First-principles data

Task: estimate the PBE0-D3(BJ)//ωB97X-D3(BJ) result for the gas-phase dissociation YCl2(NEt2) → YCl(NEt2) + Cl (remark: not checked against measurements).
Answer: 0 K bond dissociation energy 5.30 eV

Task: estimate the CCSD(T)//ωB97X-D3(BJ) result for the gas-phase dissociation TiF4(NCMe) → TiF4 + MeCN (NCMe: acetonitrile) (remark: not checked against measurements; some of this molecule's thresholds have a large triples correction).
Answer: 0 K bond dissociation energy 0.58 eV

Task: estimate the CCSD(T)//ωB97X-D3(BJ) result for the gas-phase dissociation Zr(MeCp)(OMe) → Zr(OMe) + MeCp (remark: not checked against measurements).
Answer: 0 K bond dissociation energy 4.42 eV

Task: estimate the B2GP-PLYP-D3(BJ)//ωB97X-D3(BJ) result for the gas-phase dissociation Co(CO)2(NO)(NCMe) → Co(CO)2(NCMe) + NO (NCMe: acetonitrile) (remark: not checked against measurements; spin-contaminated).
Answer: 0 K bond dissociation energy 1.47 eV

Task: estimate the CCSD(T)//ωB97X-D3(BJ) result for the Nb(SiH$_3$)F$_3$ + F channel of gas-phase Nb(SiH$_3$)F$_4$ dissociation (remark: not checked against measurements).
Answer: 0 K bond dissociation energy 5.28 eV

Q: What does ωB97M-V//ωB97X-D3(BJ) give for the gas-phase dissociation CrO2(OH)(OiPr) → CrO2(OH) + OiPr (remark: not checked against measurements; the double hybrid and the other functionals disagree)?
A: The 0 K bond dissociation energy is 2.88 eV.

Q: What does r2SCAN-D4//ωB97X-D3(BJ) give for the gas-phase dissociation Co(NH2)(cod) → Co(cod) + NH2 (cod: 1,5-cyclooctadiene) (remark: not checked against measurements)?
A: The 0 K bond dissociation energy is 3.05 eV.

Q: What does PBE0-D3(BJ)//ωB97X-D3(BJ) give for the gas-phase dissociation MnCp(CO)(CNMe) → Mn(CO)(CNMe) + Cp (CNMe: methyl isocyanide) (remark: not checked against measurements; a ground state's spin is unsure)?
A: The 0 K bond dissociation energy is 3.34 eV.